Simulation summary

crystal & case & theory & remark & ¹⁷O quadrupolar coupling constant C_Q [MHz] & electric-field-gradient (EFG) asymmetry η \\
\hline
non-crystalline InGaZnO4 formed by cooling at 270 kelvin per picosecond & O atom (neighbours Ga at 1.78 Å (which has 4 O), Zn at 1.89 Å (4 O), Zn at 1.96 Å (6 O); 3.32 Å from the defect) at an O vacancy (charge +2; the missing O was bonded to 1 Ga and 2 Zn; nearest metals Ga at 2.0 Å, Ga at 3.0 Å, Zn at 3.0 Å, Zn at 3.0 Å and Ga at 3.1 Å) & LAK on r2SCAN geometries & such values missed their lab check; a learned potential made the glass; includes a lasting rearrangement of the glass & 5.25 & 0.25 \\